Simulation summary

In$_4$GaScN$_6$ (Pmm2) by PBEsol => enthalpy of mixing ΔH$_{mix}$ from the Pmm2 end members Ga$_5$ScN$_6$ and In$_5$ScN$_6$ 11.16 meV/atom, harmonic average of the effective mass of holes over crystal directions 0.241 m_0
La$_5$Ir$_2$Zn$_5$ (C2/m), (100) surface, 5.7 Å film by BLYP => density of states within about 0.2 eV of the Fermi energy 0.763 states/eV per atom
ZrPd$_7$As$_2$ (I4/mmm) by r2SCAN => length of lattice vector a 4.074 Å, unit-cell parameter c 19.88 Å
VIrCoGa (F-43m) by PBEsol+DMFT => maximum long-time d-shell magnetic moment in the paramagnetic phase 1.292 μB, highest instantaneous on-site magnetic moment of the d electrons 1.836 μB
CaV$_2$O$_5$ (Pmmn), aluminum substituting for vanadium, 1 in 8 by r2SCAN+rVV10 => cell spin magnetic moment 0.000 μB, largest local spin magnetic moment μ$_{spin}$ 0.764 μB
SrRh2SiGe (Cmme), As substituting for Si, 1 in 6 by HSE06 => density of states within about 0.4 eV of the Fermi energy 0.399 states/eV per atom
Ge7SiC4 (P3m1), neutral Ge-on-C antisite (site 1 of 4), 36-atom cell by HSE06 => density of states within about 0.4 eV of the Fermi energy 0.128 states/eV per atom
ordered SrPtSb$_{0.5}$As$_{1.5}$ (Amm2) by r2SCAN => formation energy -0.9 eV/atom
ordered Ga$_{0.75}$Al$_{0.25}$P$_{0.75}$Sb$_{0.25}$ (R3m), (11$\bar{2}$0) surface, 9.9 Å film by HSE06 => calculated E$_{gap}$ 1.1 eV
CaYSe2F (P4/nmm), (100) surface, 5.9 Å film by r2SCAN (remark: doubtful: the cell's symmetry or starting geometry may have kept it from a lower structure) => work function Φ 4.8 eV
LiZn$_2$AlO$_4$ (I$\bar{4}$2m), lead substituting for aluminum, 1 in 5 by HSE06 (remark: doubtful) => calculated largest E$_g$ near the Fermi energy 1.599 eV
Ti$_5$NbC$_2$N$_4$ (P3m1), neutral titanium vacancy (site 4 of 5), 48-atom cell, from the pure elements by HSE06 (remark: doubtful: it includes the strain energy of another functional's geometry) => defect formation enthalpy ΔH$_f$ 3.5 eV
Sc$_2$AgGa$_2$ (P4/mbm), (100) surface, 10.1 Å film by r2SCAN => work function Φ 3.7 eV
Pt$_2$PdSn$_6$ (P$\bar{3}$m1), (10$\bar{1}$0) surface, 11.8 Å film by PBEsol => work function Φ 4.4 eV
MgHfCuZn (F-43m) by r2SCAN => formation energy -0.2 eV/atom
ordered In$_{0.25}$Al$_{0.75}$P$_{0.5}$As$_{0.5}$ (Cm), (010) surface, 8.0 Å film by PET-MAD-S 1.6 (machine-learned potential) => surface energy 0.8 J/m^2